Crystal  Symmetry  Case  Functional  Remark  Result
4H-SiC  P6_3mc  chromium at an interstitial site  DD-RSH-CAM  -  spectral width of the emission at T = 300 K (e⁻ capture, initial q = +2) 0.46 eV
MgGe2O5  P-1  oxygen vacancy, 2i Wyckoff site with reduced coordinates (0.12, 0.95, 0.25)  r2SCAN with HSE06 band edges  further charges may be stable  PL FWHM (300 K, hole capture, initial charge 0) 0.73 eV
La3GaO6  Cmc2_1  substitutional magnesium impurity at the gallium site  r2SCAN with HSE06 band edges  -  spectral width of the emission at T = 300 K (e⁻ capture, initial q = 0) 0.65 eV
SrSnTeO6  P312  oxygen vacancy  r2SCAN with HSE06 band edges  further charges may be stable  PL FWHM (300 K, hole capture, initial charge 0) 0.67 eV
chalcostibite CuSbS2  -  substitutional tellurium impurity at the antimony site  r2SCAN+rVV10 with HSE06 band edges  further charges may be stable  PL FWHM (300 K, hole capture, initial charge -1) 0.27 eV
KNbS2  P6_3/mmc  substitutional fluorine impurity at the sulfur site  r2SCAN with HSE06 band edges  -  spectral width of the emission at T = 300 K (e⁻ capture, initial q = +1) 0.37 eV
orthorhombic perovskite ScAlO3  -  scandium antisite on the aluminum site  r2SCAN with HSE06 band edges  -  PL FWHM (300 K, hole capture, initial charge -1) 0.51 eV
Sr6ZrO8  Fm-3m  substitutional aluminum impurity at the zirconium site  r2SCAN with HSE06 band edges  further charges may be stable  spectral width of the emission at T = 300 K (e⁻ capture, initial q = 0) 0.69 eV
Sn3F8  P2_1/c  substitutional sulfur impurity at the fluorine site, 4e (0.31, 0.04, 0.14)  r2SCAN+rVV10 with HSE06 band edges  -  spectral width of the emission at T = 300 K (e⁻ capture, initial q = 0) 0.66 eV
tetragonal YSF  -  fluorine interstitial  r2SCAN with HSE06 band edges  -  PL FWHM (300 K, hole capture, initial charge -1) 0.50 eV
Li2Pt(IO3)6  P3  substitutional magnesium impurity at the lithium site, 1a position with (x, y, z) = (0, 0, 0)  r2SCAN with HSE06 band edges  -  PL FWHM (300 K, hole capture, initial charge 0) 0.64 eV
MoO3-II  P2_1/m  substitutional fluorine impurity at the oxygen site, 2e (0.6, 0.25, 0.18)  r2SCAN+rVV10 with HSE06 band edges  further charges may be stable  PL FWHM (300 K, hole capture, initial charge 0) 0.53 eV
CaIn2O4  Fd-3m  substitutional nickel impurity at the indium site  r2SCAN with HSE06 band edges  -  PL FWHM (300 K, hole capture, initial charge 0) 0.59 eV
RbNa2TmF6  R3  substitutional magnesium impurity at the sodium site, 3a position with (x, y, z) = (0, 0, 0.22)  r2SCAN with HSE06 band edges  further charges may be stable  PL FWHM (300 K, hole capture, initial charge 0) 0.78 eV
BaAl2(P2O7)2  P-1  substitutional nitrogen impurity at the oxygen site, 2i Wyckoff site with reduced coordinates (0.32, 0.37, 0.24)  r2SCAN with HSE06 band edges  -  spectral width of the emission at T = 300 K (e⁻ capture, initial q = 0) 0.88 eV
O3-NaRhO2  R-3m  Mg on Na's site  r2SCAN with HSE06 band edges  further charges may be stable  PL FWHM (300 K, hole capture, initial charge 0) 0.53 eV